DFT results

| compound | space group | system | functional | result | measured |
|---|---|---|---|---|---|
| α-quartz SiO2(0001) surface | - | 9.1 Å thick | PBEsol | E_vac − E_CBM 4.66 eV | SiO2 (amorphous): electron affinity 0.9 eV (300 K, approximate) |
| VO2 | Pnma | - | PBE+U | maximum atom-resolved spin moment 1.141 Bohr magnetons | - |
| RhCuAl2 | C2/m | - | PBEsol | unit-cell edge length a 8.219 Å; b lattice parameter 2.853 Å; c 4.710 Å; density 6.785 g/cc; mean NN distance 2.558 Å; cell angle beta (conventional cell) 102.3 degrees | - |
| HfGeSnSiO8 | I-4m2 | - | r2SCAN | density 6.540 g/cc; mean NN distance 1.772 Å; unit-cell edge length a 6.341 Å; c 6.643 Å; average bond length from Si to its 4 closest atoms 1.624 Å; average bond length from Sn to its 4 closest atoms 1.945 Å | - |
| HfZr3 | P-6m2 | (11-20) surface, 9.5 Å film | RPBE | work function 2.99 eV | - |
| CuAl2-type CrSb2 | I4/mcm | - | PBE | electronic density of states near the Fermi level (within about 0.4 eV) 0.690 states/eV per atom; DOS spin polarization near EF 22.69 %; maximum atom-resolved spin moment 2.233 Bohr magnetons | CrSb2 (marcasite/loellingite type, Pnnm): ordered moment 1.94 μB (for Cr, 4 K, neutron diffraction) |
| KLiTe | P4/nmm | neutral lithium antisite on the tellurium site, referenced to the elemental phases, 24 atoms per supercell, biaxial ε∥ = +1.5% in (001) | PBEsol | ΔEf 4.63 eV | - |
| SnGe2S5O | P1 | - | MACE-MPA-0+D3(BJ) (machine-learned potential) | G_VRH 14.56 GPa; Young's modulus (Voigt–Reuss–Hill average) 37.54 GPa; highest Γ-point phonon frequency of the simulation cell 669.0 cm⁻¹; E_mix (ref. SnGe2O6 and SnGe2S6, both C2) 51.83 meV/atom; VRH Poisson's ratio 0.289; longitudinal sound velocity vl (polycrystalline) 3.715 km s⁻¹ | - |